[r2SCAN] tetragonal Sr5Au2Zn [I4/mcm, tetragonal]: bulk modulus B = 27 GPa
[r2SCAN] monoclinic Nb3Sb3O13 [Cm, monoclinic]: nearest-neighbour bond length d(Nb–O) = 1.87 angstrom, nearest-neighbour bond length d(Sb–O) = 1.94 angstrom
[r2SCAN] tetragonal YCoRhSi2 [I-4m2, tetragonal]: nearest-neighbour bond length d(Co–Si) = 2.33 angstrom, nearest-neighbour bond length d(Rh–Si) = 2.33 angstrom, nearest-neighbour bond length d(Y–Si) = 3.05 angstrom
[r2SCAN] monoclinic La8RhAg2 [C2/m, monoclinic]: reflectivity for light of wavelength 450 nm = 55 %, reflectivity for light of wavelength 550 nm = 63 %, reflectivity for light of wavelength 633 nm = 66 %, reflectivity for light of wavelength 650 nm = 66 %